SevenNet-0 (machine-learned potential) predicts that Cd substituting for Si (site 2 of 2) in α-Si3N4 [P31c] (1 in 12) has a ΔE_sub of 7.76 eV. HISS gives a (10-10) surface slab of HfNbCSn (thickness ≈ 8 Å) a theoretical bandgap of 0.00 eV. WC predicts that neutral interstitial fluorine in MnZn2WO6 [R3, no. 146] (40-atom supercell, referenced to the pure elements) (remark: not the ground state; doubtful: it includes the strain energy of another functional's geometry) has a defect formation enthalpy ΔH_f of -1.60 eV. PBEsol+DMFT gives Ca3Ni8In [R3m, no. 160] a largest long-lived d-shell local moment in the paramagnetic state of 0.129 μB and a maximum short-time (τ = 0) d-shell moment of 0.982 μB. r2SCAN+D3(BJ)-ATM predicts that Zr6PtPd (100) [I4/mmm, no. 139] (film thickness 4.7 Å) has a work function φ of 3.82 eV. PET-OMAD-S (machine-learned potential) gives MgCd5S2Se4 [Cm, no. 8] a mean atomic volume of 26.6 Å³/atom. DFT-PBEsol gives Ca4Pd2CuAgP4 [Imm2, no. 44] a mean atomic volume of 19.3 Å³/atom. DFT-r2SCAN gives a neutral aluminum vacancy in Sc2FeAl4Si2 [I4/mmm, no. 139] (36 atoms/cell) a mean outward relaxation of the nearest neighbours around the defect of -0.032 angstrom and a largest atomic shift in the host crystal of 0.062 angstrom. DFT (LDA) predicts that Zr5NbAu2 [P-4m2, no. 115] has an electronic DOS in a window of about ±0.4 eV centered on the Fermi energy of 0.942 states/eV per atom. DFT-PBEsol predicts that Sc2IrCo [Fm-3m, no. 225] has a ΔE_f of -0.71 eV per atom. r2SCAN+D3(BJ) predicts that neutral interstitial oxygen in Hf8C4N3 [C2/m, no. 12] (30 atoms/cell) has an electronic DOS in a window of about ±0.4 eV centered on the Fermi energy of 0.225 states/eV per atom. DFT (LDA) gives a neutral C interstitial in Y4SiPTe2 [P2/m] (32-atom cell) an electronic DOS in a window of about ±0.4 eV centered on the Fermi energy of 0.307 states/eV per atom.